First-principles data

At the r2SCAN+rVV10 level, ZrCp(NMe2)3 adsorbed on bare wurtzite ZnO(10-10) (coverage 0.54 per nm², intact) (remark: partly dissociated, with a bond stretched by over 18%) shows a shortest Zr(adsorbate)-O(surface) bond length of 2.16 Å, a shortest N(adsorbate)-Zn(surface) bond length of 1.98 Å, a largest change in Zr–N bond distance upon adsorption of 0.395 Å, a largest change in Zr–C bond distance upon adsorption of -0.076 Å and a largest change in C–N bond distance upon adsorption of 0.033 Å.